Simulation summary

- CrTa2 (001) surface (I4/mmm, no. 139), 19.3 Å film: DFT (LDA) density of states within about 0.2 eV of the Fermi energy 0.991 states/eV per atom
- wolframite-type O4ScTa (P2/c, no. 13), Sn atom occupying a Sc lattice site (Sn_Sc), 1 in 4: PET-OMat-S+D3(BJ) (machine-learned potential) substitution energy E_sub 6.00 eV
- MoNb2O10W (P-4m2, no. 115): CHGNet 0.3.0 (machine-learned potential) shear modulus (VRH average) 7.96 GPa, aggregate Young's modulus Y (VRH) 22.53 GPa, highest zone-center phonon frequency of the computed cell 942.5 cm^-1, formation energy referenced to the P4/nmm phases of NbMoO5 and NbWO5 -3.790 meV per atom, ν_VRH 0.416
- In4S2Se3Te, neutral Se vacancy (V_Se) (site 2 of 3) in a sheet, 20-atom cell: DFT-r2SCAN (remark: doubtful) conduction band minimum below the vacuum level 5.40 eV
- BaRuRhP2 (I-4m2), (100) surface, 7.9 Å film: DFT-HSE06 density of states within about 0.2 eV of the Fermi energy 0.369 states/eV per atom
- Al5Co2IrNi2 (C2/m, no. 12): DFT-HSE06 density of states within about 0.4 eV of the Fermi energy 0.272 states/eV per atom, formation energy referenced to the C2/m phases of Co2Ni3Al5 and Co2Ir3Al5 -1.421 meV per atom
- ScAg3AsPO8 (Cm): DFT-HSE06 cell volume per atom 13.2 Å^3/atom
- BaMnFeP2 (I-4m2), (100) surface, 5.7 Å film: DFT-r2SCAN magnetic moment per atom 1.08 μ_B/atom
- Sc6SiSe3S2 (C2/m), Bi substituting for Sc (site 2 of 2), 1 in 18: DFT-HSE06 (remark: doubtful: it includes the strain energy of another functional's geometry) substitution energy E_sub 4.38 eV
- ScCoAl5 (P4/mmm), neutral Al vacancy (12-fold site), 28-atom cell: r2SCAN+rVV10 density of states within about 0.4 eV of the Fermi energy 0.356 states/eV per atom
- Sc3Rh4Cu (R-3m), neutral Rh-on-Sc antisite (8-fold site), 32-atom cell, from the pure elements: MACE-MPA-0 (machine-learned potential) defect formation energy 2.79 eV
- MnGaGe (P4/nmm), Sc substituting for Mn, 1 in 8: PET-OMat-S (machine-learned potential) substitution energy E_sub -0.17 eV
- Ca2PdAu (Fm-3m), (110) surface, 12.5 Å film: DFT-HSE06 calculated band-gap energy 0.00 eV
- Al2CuPt (Fm-3m, no. 225), neutral Pt antisite on the Al site (Pt_Al), 32-atom cell, from the pure elements: DFT-PBEsol defect formation energy 0.13 eV
- MgSe2 (001) surface (C2/m, no. 12), 9.7 Å film: DFT-HSE06 (remark: doubtful: it includes the strain energy of another functional's geometry) surface energy per unit area 0.48 J m-2
- B2 AlPd (Pm-3m, no. 221), W atom occupying a Pd lattice site (W_Pd), 1 in 16: DFT-r2SCAN (remark: doubtful) substitution energy E_sub 2.32 eV
- orthorhombic ZnSiN2 (Pna21), As substituting for Si, 1 in 8: DFT-r2SCAN net μ_spin per cell 1 μ_B, maximum atom-resolved spin moment 0.246 μ_B
- 2H delafossite AgAlO2 (10-10) surface, 7.5 Å film: DFT-r2SCAN surface energy per unit area 1.04 J m-2
- Al2Lu2NSc4 (I4/mmm, no. 139): r2SCAN+SOC formation energy -0.73 eV per atom
- BiGaSb2Te6 (Cm, no. 8), neutral Te vacancy (V_Te) (site 5 of 6), 30-atom cell, from the pure elements: r2SCAN+rVV10 (remark: doubtful: it includes the strain energy of another functional's geometry) defect formation energy 1.21 eV
- orthorhombic GeMnNi (010) surface (Pnma, no. 62), 7.3 Å film: DFT-r2SCAN magnetic moment per atom 1.36 μ_B/atom
- Pd3Te2 (Ibam), (010) surface, 21.9 Å film: DFT-HSE06 WF 4.81 eV
- O4Pb3 (100) surface (Pbam, no. 55), 13.6 Å film: DFT-HSE06 calculated min. direct gap 2.614 eV
- Cu9Pd2Pt (P4/mmm, no. 123), neutral Pd vacancy (V_Pd), 48-atom cell, from the pure elements: PET-OMat-S (machine-learned potential) defect formation energy 1.78 eV
- GaInO4Zn (R3m, no. 160), Mn atom occupying a Zn lattice site (Mn_Zn), 1 in 4: DFT-PBEsol net μ_spin per cell 4.906 μ_B, maximum atom-resolved spin moment 3.986 μ_B
- HfO9Sr3V2 (P-3m1, no. 164), neutral H interstitial defect (H_i), 30-atom cell: HISS net μ_spin per cell 3 μ_B, maximum atom-resolved spin moment 0.846 μ_B
- At4CdSn (P2_1/m, no. 11): r2SCAN+rVV10 electron effective mass m* 0.27 m0
- MgPb2S3 (11-20) surface (P-3m1, no. 164), 12.0 Å film: DFT (LDA) (remark: doubtful: it includes the strain energy of another functional's geometry) surface energy per unit area 0.79 J m-2
- ordered CdS0.5Se0.5 (P-1, no. 2), Cl atom occupying a S lattice site (Cl_S) (site 1 of 2), 1 in 9: DFT-PBEsol unit cell dimension a 3.904 angstrom, b-axis length 7.822 angstrom, lattice constant c 8.753 angstrom, ⟨dNN⟩ (dopant site, 6-fold coordination) 2.868 angstrom, volumetric strain based on volume per atom 0.654 %
- C6HfSi2Ti3 (P3m1, no. 156), neutral C vacancy (V_C) (site 4 of 6), 48-atom cell, from the pure elements: MACE-MPA-0 (machine-learned potential) defect formation energy 0.51 eV
- F6HHgLi2 (100) surface (C2/m, no. 12), 8.4 Å film: DFT-HSE06 calculated band-gap energy 0.00 eV
- Ni5Rh4, (100) slab, about 8 Å thick ({110} on the underlying cubic axes): DFT-PBEsol density of states within about 0.2 eV of the Fermi energy 1.808 states/eV per atom, spin polarization ratio near the Fermi energy -27.04 %, maximum atom-resolved spin moment 0.814 μ_B